First-principles data

According to PBEsol, the band of the Si-O stretch of OH bonded to Si (the higher in wavenumber of 2 such; one mode per cell) at the reacting site after the step Mg-O-H* + Hf(NMe2)4 → Mg-O-Hf(NMe2)3* + HNMe2 (earlier: MgCp2 binds at O-H and loses Cp as CpH, then H2O replaces the grafted group's Cp with OH, releasing CpH) on alpha-cristobalite SiO2 (101) surface carrying 4.9 × 10¹⁴ single silanols/cm² (slab model with a cell area of 1.6 nm²) (remark: not checked against measurements; the product may have lower forms) has an infrared intensity (per cell, field normal to the surface) of 49 km/mol.